Calculated properties

A surface Ru atom (bonded to H, O and 9 Ru, and to B of the adsorbate; 1.0 Å below the adsorbate-free surface's top heavy atom) beside intact adsorbed BH3 on O(2×2)/Ru(0001) surface with hcp-site O at 1/4 ML coverage (0.99 nm⁻² coverage) was studied in RPBE ΔSCF on r2SCAN+rVV10 geometries (remark: its lab check passed, but had no case like this; at best metastable, as a reacted form is lower), where its Ru 3d5/2 binding energy (referenced to the Fermi level, calibrated to one measured line) equals 280.24 eV and its ΔE$_B$(Ru 3d5/2) relative to the substrate line equals 0.25 eV.